Simulation summary

## GaBAs2 in Pmn21
PET-MAD-S 1.6 (machine-learned potential) results
highest Γ-point phonon frequency of the simulation cell: 630.0 cm⁻¹

## MoPt2-type VPt2 in Immm, (001) surface, 4.2 Å film
rev-vdW-DF2 results
work function φ: 5.68 eV

## ZnSiSb2 in R3m, (11-20) surface, 6.4 Å film
r2SCAN+SOC results
remark: doubtful: it includes the strain energy of another functional's geometry
surface energy γ: 0.44 J/m²

## β-nickel monoaluminide, neutral Ni vacancy defect, supercell of 32 atoms, under aluminum-rich conditions
r²SCAN results
defect formation enthalpy ΔH_f: -0.19 eV

## CsKTeCl6 in F-43m
revPBE+D3 results
CBM effective mass: 0.67 m0

## In4N3Cl3(010) surface in Cm, film thickness 7.6 Å
PBEsol+D3(BJ) results
remark: doubtful: it includes the strain energy of another functional's geometry
surface energy γ: 0.60 J/m²

## FeB-type hafnium monosilicide in Pnma
LDA results
remark: doubtful: it includes the strain energy of another functional's geometry
formation energy from the elements: -0.88 eV/atom
experiment: formation enthalpy = -0.737 eV/atom (298 K, listed as formation energy)

## TiMoN2 in P-6m2, Sn on the Mo site, 12.5% Sn-doped
LDA results
average DOS within approximately ±0.4 eV of the Fermi level: 0.492 states/eV per atom

## TaPtSi2(100) surface in Pmn21, film thickness 5.2 Å
revPBE results
average DOS within approximately ±0.2 eV of the Fermi level: 0.518 states/eV per atom

## TiVO4(010) surface in Cmmm, film thickness 9.7 Å
r²SCAN results
average DOS within approximately ±0.2 eV of the Fermi level: 0.266 states/eV per atom
spin polarisation of the electronic states near the Fermi level: 100 %
largest local spin magnetic moment μ_spin: 1.108 μ_B

## ScZnInO4 in R3m
MACE-MPA-0 (machine-learned potential) results
atomic volume: 13.1 A^3/atom

## CoNiCu2 in I-4m2, Fe substituting for Co, 20% Fe
GGA-PBEsol results
lattice parameter a: 3.537 angstrom
lattice parameter c: 6.973 angstrom
avg. dopant–NN distance (12 neighbors): 2.494 angstrom
change in cell volume per atom: 0.508 %

## ordered Cd0.25Hg0.25Zn0.5S(010) surface in Cm, film thickness 5.9 Å
HSE06@PBE results
calculated band gap: 3.02 eV

## B3N2P in Cm, (010) surface, 4.0 Å film
MACE-MPA-0 (machine-learned potential) results
remark: doubtful
surface energy γ: 1.77 J/m²

## tantalum pentoxide in Cmmm, N on the O site (site 2 of 3), 5% N-doped
BLYP results
total magnetic moment per cell: 1.002 μ_B
largest local spin magnetic moment μ_spin: 0.462 μ_B

## Cs4Bi2AsCl3 in Cm
r²SCAN results
calculated band gap: 0.24 eV

## AgCuAs2Te2 in Pmn21, P on the Te site (next to 3 Ag and 1 As), sublattice concentration 1/8
GGA-PBE results
energy of substitution: 0.38 eV

## orthorhombic chromium monoboride, C on the B site, sublattice concentration 1/12
r²SCAN results
average DOS within approximately ±0.4 eV of the Fermi level: 0.629 states/eV per atom

## MnBiSbTe4 in R3m
PBE+D3(BJ) results
atomic volume: 29.8 A^3/atom

## ordered W0.5Mo0.5SO, two-dimensional structure
revPBE results
conduction band minimum below the vacuum level: 4.26 eV

## ordered In0.625Al0.25Ga0.125Te in C2
LDA results
hole eff. mass (directional harmonic avg.): 0.281 m0

## ordered GeSe0.5Te0.5 in P21/m, two-dimensional structure, number of layers: 2
PBE0@PBE results
remark: doubtful: the cells may differ in a second way, such as a distortion that only some of them made, so their differences needn't come from the stated change
calculated band gap: 1.28 eV

## PtNiSi2, thin (010)-oriented layer, thickness t ≈ 12 Å (ordered-cell indices), Pd substitution at the outermost Pt sites
GGA-PBE results
work function φ: 4.36 eV

## Hf2Ti2CN3(11-20) surface in R-3m, film thickness 6.3 Å
GGA-PBE results
mean nearest-neighbor separation: 2.083 angstrom
separation of the film's two opposite outermost atomic planes: 4.739 angstrom
separation of the closest pair of atoms: 1.997 angstrom

## zinc-blende gallium nitride(110) surface in F-43m, film thickness 8.0 Å
PET-OMAD-S (machine-learned potential) results
surface energy γ: 1.88 J/m²

## Hf5ScFeSb2 in Amm2
GGA-PBE results
formation energy from the elements: -0.43 eV/atom

## LaLuAl2O6 in R3
GGA-PBE results
ε_s: 20.9

## ordered Ge1.5Si1.5N4 in C2
HSE06@PBE results
calculated max. energy gap near E_F: 4.473 eV
calculated electronic gap between occupied and empty levels: 4.473 eV

## ordered AgAl0.5In0.5Te2 in C2
r²SCAN results
CBM effective mass: 0.11 m0

## HgP4 in P21/c, (010) surface, 7.8 Å film
r2SCAN+rVV10 results
conduction band minimum below the vacuum level: 4.46 eV

## ordered MnHf0.5Ti0.5O3 in R3
LDA results
lattice parameter a: 5.126 angstrom
lattice parameter c: 13.96 angstrom

## ordered Cd0.5Zn0.5O in P3m1
GGA-PBE results
shear modulus (VRH average): 26.22 GPa
Young's modulus (Voigt–Reuss–Hill average): 72.54 GPa
elastic stiffness coefficient c11: 133.7 GPa
elastic stiffness coefficient c12: 80.49 GPa
elastic stiffness coefficient c13: 83.17 GPa
elastic stiffness coefficient c33: 180.1 GPa